First-principles data

TiBr adsorbed on Si-terminated C49-TiSi2(021) (axes a < c < b) by rev-vdW-DF2 -> shortest Ti–Si bond length between adsorbate and surface 2.51 Å, d_min(Ti_ads-Ti_surf) 2.86 Å, Ti–Br bond length in the adsorbate 2.37 Å